Formula  Symmetry  System  Method  Remark  Result  lab value
rock-salt NbC  Fm-3m  -  DFT-PBEsol  -  lattice parameter along the a axis 4.448 Å; crystal density 7.918 g/cc; mean NN distance 2.224 Å; d_min(C–first shell) 2.224 Å; distance from C to its farthest first-shell neighbor 2.224 Å  a = 4.469 Å (NaCl type, 293 K), density = 7.82 g/cm³ (cubic, 298 K)
Ca1 Cr1 O7 Si2  Cmcm  -  DFT-r2SCAN  -  largest on-site spin moment 2.040 μB  -
B2 RuAl  Pm-3m  -1% axial strain in the [111] direction  DFT-PBEsol  -  average DOS within approximately ±0.2 eV of the Fermi level 0.803 states/eV per atom; average Fermi velocity 5.518 10⁵ m/s  -
Ga1 In1 Se2  -  isolated sheet, uniaxial ε = +1% along the shortest lattice translation  PET-OMat-S+D3(BJ) (machine-learned potential)  without LO-TO splitting  maximum zone-center phonon frequency (no LO-TO splitting) 261 cm-1  -